DFT results

Sr₇Mn₄O₁₅ (strontium manganese oxide) (#14) / r2SCAN+U / largest sphere-integrated spin magnetisation 2.49 Bohr magnetons / energy of the most stable non-altermagnetic spin configuration with respect to the most stable altermagnetic one -6.0 meV per magnetic atom